buckled-dimer Si0.5Ge0.5(100)p(2×2) surface without adsorbates, surface Si atom (bonded to Si and 2 Ge, and to N of the adsorbate; 0.4 Å below the adsorbate-free surface's top heavy atom) beside intact adsorbed SiMe2(NMe2)2, θ = 0.82 nm⁻² by r2SCAN on r2SCAN+rVV10 geometries (remark: one random arrangement of the alloy; at best metastable, as a reacted form is lower) -> Bader charge of Si (ground state) 0.47 e, Bader charge of Si (with the core hole, counting its charge) -0.21 e
a-SiO2 with OH coverage of 4.1 nm⁻², Si atom (in a molecule with no bond to the surface; bonded to F and 3 C) of intact adsorbed SiMe3F, θ = 0.69 nm⁻² by r2SCAN on r2SCAN+rVV10 geometries (remark: one small patch, and a learned potential made the glass; the surface is metastable, as it has a lower form) -> Bader charge of Si (ground state) 2.91 e, Bader charge of Si (with the core hole, counting its charge) 2.13 e, adsorbate's gain of Bader electrons with the core hole (which overstates the charge transfer) 0.05